{"formula": "Cu12Al3Ge", "sg": "P4/mmm, tetragonal", "xc": "r²SCAN", "11 component of the elastic stiffness tensor in Voigt notation [GPa]": 184, "12 component of the elastic stiffness tensor in Voigt notation [GPa]": 131, "13 component of the elastic stiffness tensor in Voigt notation [GPa]": 136, "33 component of the elastic stiffness tensor in Voigt notation [GPa]": 178, "44 component of the elastic stiffness tensor in Voigt notation [GPa]": 90.2, "66 component of the elastic stiffness tensor in Voigt notation [GPa]": 91.8}
{"formula": "Li2SiSeS2", "sg": "Cmc2_1, orthorhombic", "xc": "r²SCAN", "electron band mass [m_e]": 0.68}